Task: estimate the PET-OMat-S (machine-learned potential) result for Cd₂HfTiO₆ [R3] (+2% biaxial strain in the (0001) plane, other dimensions held).
Answer: strain energy E_s 12.11 meV atom⁻¹ and average in-plane stress (σ_xx + σ_yy)/2 (tensile > 0) 7.409 GPa

Q: What does DFT-PBE give for Zn₃Ga₂O₆ [R3m] (-1% biaxial strain in the (0001) plane)?
A: The strain energy E_s is 2.270 meV atom⁻¹ and the average in-plane stress (σ_xx + σ_yy)/2 (tensile > 0) is -2.957 GPa.

Q: What does DFT-PBEsol give for GaBP₂ [R3m] (-4.5% biaxial strain in the (0001) plane)?
A: The strain energy E_s is 49.91 meV atom⁻¹ and the average in-plane stress (σ_xx + σ_yy)/2 (tensile > 0) is -10.90 GPa.

Task: estimate the PET-OMat-S (machine-learned potential) result for TiNbSi₄ [Pmma] (-4.5% biaxial strain in the (001) plane, other dimensions held).
Answer: strain energy E_s 82.97 meV atom⁻¹ and average in-plane stress (σ_xx + σ_yy)/2 (tensile > 0) -22.46 GPa

Q: What does DFT-PBEsol give for TlGaPAs [Pmm2] (+2% uniaxial strain along [001], other dimensions held)?
A: The strain energy E_s is 2.629 meV atom⁻¹ and the uniaxial normal stress (compression negative) is 1.782 GPa.

Q: What does PET-OMAD-S (machine-learned potential) give for Na2ZrWS4 [P-6m2] (+0.5% biaxial strain in the (11-20) plane)?
A: The strain energy E_s is 0.305 meV atom⁻¹ and the average in-plane stress (σ_xx + σ_yy)/2 (tensile > 0) is 0.561 GPa.

Q: What does DFT-PBE give for Ta₃Nb₄Ru₇ [P4mm] (+1.5% biaxial strain in the (001) plane) (remark: doubtful)?
A: The strain energy E_s is 5.222 meV atom⁻¹.

Q: What does DFT-PBE give for Sc₂InAl₃N₆ [Amm2] (-1% biaxial strain in the (001) plane)?
A: The strain energy E_s is 2.488 meV atom⁻¹ and the average in-plane stress (σ_xx + σ_yy)/2 (tensile > 0) is -3.526 GPa.

Task: estimate the PET-MAD-S 1.6+D3(BJ) (machine-learned potential) result for Sn₂PtSe₆ [P3̄m1] (-1.2% uniaxial strain along [11-20]).
Answer: strain energy E_s 1.068 meV atom⁻¹ and uniaxial normal stress (compression negative) -1.202 GPa

Task: estimate the EAM (force field) result for ordered W₀.₅Mo₀.₅ [Cmmm] (-3% biaxial strain in the (100) plane).
Answer: strain energy E_s 47.81 meV atom⁻¹ and average in-plane stress (σ_xx + σ_yy)/2 (tensile > 0) -16.12 GPa

Q: What does SevenNet-0 (machine-learned potential) give for Mo₅RuAl₂ [P4̄m2] (-1.6% biaxial strain in the (110) plane)?
A: The strain energy E_s is 8.632 meV atom⁻¹ and the average in-plane stress (σ_xx + σ_yy)/2 (tensile > 0) is -5.707 GPa.

Task: estimate the DFT (LDA) result for cubic SrTiO₃ [Pm3̄m] (+1% uniaxial strain along [111]).
Answer: strain energy E_s 1.056 meV atom⁻¹ and uniaxial normal stress (compression negative) 2.936 GPa

Task: estimate the PET-OMAD-S (machine-learned potential) result for NiAs-type MoN [P63/mmc] (-1% biaxial strain in the (0001) plane).
Answer: strain energy E_s 3.637 meV atom⁻¹ and average in-plane stress (σ_xx + σ_yy)/2 (tensile > 0) -6.073 GPa

Task: estimate the DFT-PBEsol result for chalcopyrite CuGaSe₂ (+3% uniaxial strain along [110]).
Answer: strain energy E_s 4.799 meV atom⁻¹ and uniaxial normal stress (compression negative) 2.405 GPa

Task: estimate the DFT (LDA) result for MgCd₂Zn₃O₆ [P3m1] (+1% biaxial strain in the (0001) plane).
Answer: strain energy E_s 1.218 meV atom⁻¹ and average in-plane stress (σ_xx + σ_yy)/2 (tensile > 0) 1.655 GPa

Task: estimate the r2SCAN+D4 result for SbBr3 [C2/m] (-2.4% uniaxial strain along [100]).
Answer: strain energy E_s 1.428 meV atom⁻¹ and uniaxial normal stress (compression negative) -0.506 GPa

Task: estimate the PET-OMAD-S (machine-learned potential) result for Ba₂Cu₃O₄Cl₂ [I4/mmm] (+2.25% shear strain between [001] and [100]).
Answer: strain energy E_s 0.406 meV atom⁻¹ and shear stress component 0.316 GPa

Q: What does MACE-MPA-0 (machine-learned potential) give for ZnIn₂O₄ [Pnma] (-2.4% uniaxial strain along [100])?
A: The strain energy E_s is 3.862 meV atom⁻¹ and the uniaxial normal stress (compression negative) is -3.694 GPa.

Q: What does r2SCAN+D4 give for low quartz (SiO₂) (+3.6% biaxial strain in the (0001) plane)?
A: The strain energy E_s is 7.184 meV atom⁻¹ and the average in-plane stress (σ_xx + σ_yy)/2 (tensile > 0) is 2.756 GPa.

Q: What does DFT-PBE give for NbP [I4₁md] (+0.75% biaxial strain in the (001) plane)?
A: The strain energy E_s is 1.906 meV atom⁻¹ and the average in-plane stress (σ_xx + σ_yy)/2 (tensile > 0) is 2.321 GPa.

Q: What does SevenNet-0 (machine-learned potential) give for ordered Hf₀.₅Ti₀.₅O₂ [P4/nbm] (-1.6% biaxial strain in the (001) plane)?
A: The strain energy E_s is 7.105 meV atom⁻¹ and the average in-plane stress (σ_xx + σ_yy)/2 (tensile > 0) is -6.931 GPa.

Q: What does DFT-PBEsol give for ordered In₀.₅Al₀.₅P [P4̄m2] (+1.6% uniaxial strain along [001])?
A: The strain energy E_s is 1.213 meV atom⁻¹ and the uniaxial normal stress (compression negative) is 1.105 GPa.

Q: What does DFT-PBEsol give for a sheet of Hf2Se3Te (+1.6% biaxial strain in its plane)?
A: The strain energy E_s is 4.414 meV atom⁻¹, the average in-plane stress σ_2D (+ tensile, − compressive) is 1.110 N/m and the electronic density of states near the Fermi level (within about 0.2 eV) is 0.083 states/eV per atom.

Q: What does DFT (LDA) give for Ga₃Al₂InN₃P₃ [P31m] (+3% biaxial strain in the (11-20) plane)?
A: The strain energy E_s is 17.66 meV atom⁻¹ and the average in-plane stress (σ_xx + σ_yy)/2 (tensile > 0) is 6.223 GPa.